First-principles data

Task: estimate the GGA-PBEsol result for a (001) slab of pyrite-type ruthenium disulphide in #205 (8.4 Å film).
Answer: E$_{vac}$ − E$_{CBM}$ 4.2 eV

Task: estimate the GGA-PBE result for a 2D form of WMoO$_{6}$ in #26 (1 layer).
Answer: average electron effective mass 0.49 m0

Task: estimate the GGA-PBEsol result for a (001) slab of cadmium metastannate (CdSnO$_{3}$) in #12 (7.2 Å film).
Answer: IP 7.7 eV

Q: What does DFT-LDA give for a Se-on-N substitution (Se$_{\mathrm{N}}$) (site 2 of 6) in ScAlN$_{2}$ in #156 (1 in 18) (remark: doubtful: it includes the strain energy of another functional's geometry)?
A: The ΔE$_{sub}$ is 4.0 eV.

Task: estimate the HSE06@PBE result for Al$_{5}$GaPN$_{5}$ in #8.
Answer: calculated band gap 2.6 eV

Task: estimate the r²SCAN result for a (100) slab of Ga$_{4}$AlP$_{2}$As$_{3}$ in #119 (5.9 Å film).
Answer: surface energy per unit area 0.9 J m⁻²

Task: estimate the SevenNet-l3i5 (machine-learned potential) result for Fe3InC in Pm-3m.
Answer: volume 12 Å^3/atom

Task: estimate the DFT-LDA result for a sheet of CrPCl in P3m1 (1 layer) (remark: doubtful).
Answer: E$_{vac}$ − E$_{CBM}$ 5.5 eV

Q: What does r2SCAN+rVV10 give for an In-on-Mg substitution (In$_{\mathrm{Mg}}$) (next to 10 Mg and 2 Sb) in Mg$_{6}$CuSb in #38 (4.17% In)?
A: The DOS within ~0.4 eV of E$_{F}$ is 0.308 states/eV per atom.

Task: estimate the r2SCAN+D3(BJ) result for a neutral Sn-on-S antisite (Sn$_{\mathrm{S}}$) (site 3 of 3) in Hf$_{2}$SnS$_{6}$ in #164 (36-atom cell, from the pure elements).
Answer: defect formation energy 4.7 eV

Q: What does WC give for a (001) slab of WGeSi in #12 (18.3 Å film) (remark: doubtful: it includes the strain energy of another functional's geometry)?
A: The surface energy per unit area is 1.5 J m⁻².

Task: estimate the HSE06@PBE result for diamond (carbon).
Answer: calculated minimum direct band gap 6.943 eV
When it is measured, the smallest direct gap is 7.3 eV (diamond, Γ25'v to Γ15c).